Simulation summary

1. interstitial H near the interface of Al2O3 on Al0.25Ga0.75N(0001), 2.4 Å into the amorphous Al2O3 from interface 1, the Ga face, (0001), of Al0.25Ga0.75N against Al2O3, bonded to 1 O at charge +1, bonded to 3 Al at charge -1: HISS (remark: one site in one model; one charge is only metastable; its depth differs with its charge; the same calculation in HSE06 missed its lab check) trap energy ET − EV for the +1/0 transition, with respect to the Al0.25Ga0.75N valence band 5.28 eV
2. dangling bond on an N atom bonded to two Si, near Si3N4/polar-Al0.25Ga0.75N interfaces, 3.3 Å into the amorphous Si3N4 from interface 1, the metal face, (0001), of Al0.25Ga0.75N against Si3N4: HISS (remark: one site in one model; one charge is only metastable; the glass itself may hold the carrier; the same calculation in HSE06 missed its lab check) trap energy ET − EV for the +1/0 transition, with respect to the Al0.25Ga0.75N valence band 0.49 eV